Calculated properties

Task: estimate the DFT (LDA) result for the (11-20) surface of YCuTe2 (P3m1) (8.6 Å film) (remark: doubtful: it includes the strain energy of another functional's geometry).
Answer: surface energy 0.70 J/m²

Q: What does DFT (r2SCAN) give for SiGeO4 (Pnc2) (remark: doubtful)?
A: The hole mass (harmonic mean over directions) is 1.031 m_e.

Task: estimate the DFT-PBE result for the (11-20) PbSnS2 surface (R-3m) (8.4 Å film).
Answer: theoretical smallest direct gap 1.260 eV

Q: What does PBEsol+D3(BJ) give for a V_Al^{×} center (site 1 of 4) in GaAl4P4As (Cm) (30-atom cell, from the pure elements) (remark: doubtful: it includes the strain energy of another functional's geometry)?
A: The formation energy is 5.29 eV.